Simulation summary

3R-AgGaO₂, Ga vacancy (V_Ga) / r2SCAN with HSE06 band edges / number of unpaired electrons (q = -2): 1 / number of unpaired electrons (q = -3): 0.00
orthorhombic Sr₃SiO (Pnma, #62), N-for-Si substitution (N_Si) / r2SCAN+rVV10 with HSE06 band edges / number of unpaired electrons (q = +1): 0.00 / number of unpaired electrons (q = 0): 1